Within LAK on r2SCAN geometries, a Zn atom (neighbours O at 1.92, 2.02, 2.05 and 2.43 Å; H at 1.70 Å; nearest metal Ga at 3.13 Å; 1.7 Å from the defect) at interstitial H (charge 0; as H on metal; nearest metals Zn at 1.7 Å, Ga at 2.5 Å, Ga at 2.8 Å, Ga at 2.9 Å and In at 2.9 Å) in amorphous oxide with a metal composition of In:Ga:Zn = 1:2:1 (remark: a learned potential made the glass; this form is never the stable one in HSE06) is found to have an atomic s spin population ρ$_{s}$ in the PAW sphere of 0.006 electrons, a p contribution to the atom's net spin in its projector augmented-wave (PAW) sphere of 0.019 electrons and a net spin of d character in the atom's projector augmented-wave sphere of 0.079 electrons. A Zn atom (neighbours O at 1.90, 1.94, 2.00 and 2.03 Å; nearest metal Ga at 2.87 Å; 4.66 Å from the defect) at an O vacancy (charge +1; the missing O was bonded to 3 Ga; nearest metals Ga at 1.7 Å, Ga at 1.8 Å, Ga at 1.9 Å, Zn at 3.5 Å and Zn at 3.5 Å) in amorphous oxide with a metal composition of In:Ga:Zn = 1:3:2 was studied in HSE06 on r2SCAN geometries (remark: a learned potential made the glass; this form is never the stable one in HSE06), where its atomic s spin population ρ$_{s}$ in the PAW sphere equals 0.004 electrons, its p contribution to the atom's net spin in its projector augmented-wave (PAW) sphere equals 0.003 electrons and its net spin of d character in the atom's projector augmented-wave sphere equals 0.002 electrons. An In atom (neighbours O at 2.01, 2.07, 2.09 and 2.10 Å; nearest metal Ga at 3.23 Å; 4.42 Å from the defect) at an O vacancy (charge +1; the missing O was bonded to 3 In and 1 Ga; nearest metals Ga at 1.7 Å, In at 1.9 Å, In at 2.4 Å, In at 3.2 Å and Ga at 3.4 Å) in amorphous indium-gallium oxide (3:1 In:Ga) was studied in DFT (r2SCAN) (remark: a learned potential made the glass; it may ionize in a larger cell; this form is never the stable one in HSE06), where its atomic s spin population ρ$_{s}$ in the PAW sphere equals 0.006 electrons, its p contribution to the atom's net spin in its projector augmented-wave (PAW) sphere equals 0.004 electrons and its net spin of d character in the atom's projector augmented-wave sphere equals 0.001 electrons. An O atom (neighbours Ga at 1.87 Å (which has 3 O), Zn at 1.94 Å (4 O), Zn at 1.98 Å (4 O), Zn at 2.21 Å (4 O); 3.04 Å from the defect) at an O vacancy (charge +1; the missing O was bonded to 2 Ga and 1 Zn; nearest metals Ga at 1.7 Å, Zn at 1.9 Å, Zn at 2.5 Å, Ga at 3.2 Å and Zn at 3.6 Å) in amorphous Ga-Zn oxide (Ga:Zn = 1:2) was studied in LAK on r2SCAN geometries (remark: a learned potential made the glass; this form is never the stable one in HSE06), where its atomic s spin population ρ$_{s}$ in the PAW sphere equals 0.005 electrons and its p contribution to the atom's net spin in its projector augmented-wave (PAW) sphere equals 0.052 electrons. An In atom (neighbours O at 2.13, 2.16, 2.24, 2.26 and 2.28 Å; H at 1.84 Å; nearest metal Ga at 3.01 Å; 1.84 Å from the defect) at an O vacancy holding one H (charge 0; as H on metal; the missing O was bonded to 3 In; nearest metals In at 2.0 Å, In at 2.1 Å, In at 2.1 Å, Ga at 3.5 Å and In at 3.8 Å) in amorphous oxide with a metal composition of In:Ga:Zn = 3:1:1 was studied in DFT (r2SCAN) (remark: a learned potential made the glass; it may ionize in a larger cell; this form is never the stable one in HSE06), where its atomic s spin population ρ$_{s}$ in the PAW sphere equals 0.004 electrons, its p contribution to the atom's net spin in its projector augmented-wave (PAW) sphere equals 0.006 electrons and its net spin of d character in the atom's projector augmented-wave sphere equals 0.004 electrons. Within HSE06 on r2SCAN geometries, a Ga atom (neighbours O at 1.79, 1.84, 1.86 and 1.94 Å; nearest metal Ga at 2.83 Å; 4.41 Å from the defect) at an O vacancy (charge +1; the missing O was bonded to 2 In and 2 Ga; nearest metals Ga at 1.7 Å, In at 2.0 Å, In at 2.4 Å, Ga at 2.5 Å and Ga at 3.4 Å) in amorphous indium-gallium oxide (1:2 In:Ga) (remark: a learned potential made the glass; this form is never the stable one in HSE06) is found to have an atomic s spin population ρ$_{s}$ in the PAW sphere of 0.003 electrons, a p contribution to the atom's net spin in its projector augmented-wave (PAW) sphere of 0.003 electrons and a net spin of d character in the atom's projector augmented-wave sphere of 0.000 electrons. An In atom (neighbours O at 2.03, 2.13, 2.18 and 2.20 Å; nearest metal Zn at 3.03 Å; 1.82 Å from the defect) with the most spin in its sphere at an O vacancy (charge +1; the missing O was bonded to 2 In, 1 Ga and 1 Zn; nearest metals In at 1.8 Å, In at 2.1 Å, Ga at 2.1 Å, Zn at 2.7 Å and In at 3.1 Å) in amorphous InGaZnO$_{4}$ was studied in HSE06 on r2SCAN geometries (remark: a learned potential made the glass), where its atomic s spin population ρ$_{s}$ in the PAW sphere equals 0.093 electrons, its p contribution to the atom's net spin in its projector augmented-wave (PAW) sphere equals 0.065 electrons and its net spin of d character in the atom's projector augmented-wave sphere equals 0.009 electrons. Within LAK on r2SCAN geometries, a Zn atom (neighbours O at 1.92, 1.98 and 1.99 Å; nearest metal Ga at 2.73 Å; 1.93 Å from the defect) at an O vacancy (charge +1; the missing O was bonded to 1 Ga and 3 Zn; nearest metals Zn at 1.9 Å, Zn at 1.9 Å, Ga at 2.0 Å, Zn at 2.1 Å and Zn at 3.7 Å) in amorphous gallium-zinc oxide (1:1 Ga:Zn) (remark: a learned potential made the glass; this form is never the stable one in HSE06) is found to have an atomic s spin population ρ$_{s}$ in the PAW sphere of 0.029 electrons, a p contribution to the atom's net spin in its projector augmented-wave (PAW) sphere of 0.032 electrons and a net spin of d character in the atom's projector augmented-wave sphere of 0.008 electrons.